Calculated properties

Task: estimate the r²SCAN+rVV10//ωB97M-V result for the gas-phase reaction Sc(acac)3 → Sc(acac)2(CH3) + CH3C(O)CHCO (acac: acetylacetonate) (remark: the same calculation in ωB97M-V missed its lab check on main-group barriers; the saddle lies below the separated products; a bond opens before this saddle, over an unknown barrier).
Answer: activation enthalpy at 298 K (one step) 296.8 kJ/mol

Q: What does PBE0-D3(BJ) give for the gas-phase reaction Cr(acac)3 + H2O → Cr(OH)(acac)2 + Hacac (acac: acetylacetonato) (remark: not checked against measurements; the saddle lies below the separated products; the barrier from the reactants' complex may be much higher)?
A: The enthalpy of activation at 298 K (one step, relative to separated reactants) is 90.3 kJ/mol and the entropy of activation at 298 K and 1 bar (elementary step, from separated reactants) is -135 J/(mol K).

Task: estimate the PBE0-D3(BJ) result for the gas-phase reaction GeH3(NHMe) → GeH2 + MeNH2 (remark: not checked against measurements).
Answer: enthalpy of activation at 298 K (one step) 215.1 kJ/mol and entropy of activation at 298 K and 1 bar (one step) -2 J/(mol K)

Task: estimate the ωB97M-V//PBE0-D3(BJ) result for the gas-phase reaction P(OEt)3 → P(OH)(OEt)2 + C2H4 (remark: not checked against measurements).
Answer: enthalpy of activation at 298 K (one step) 248.3 kJ/mol, Gibbs free energy of activation at 298 K and 1 bar (one step) 249 kJ/mol, Gibbs free energy of activation at 500 K and 1 bar (one step) 249 kJ/mol and Gibbs free energy of activation at 700 K and 1 bar (one step) 248 kJ/mol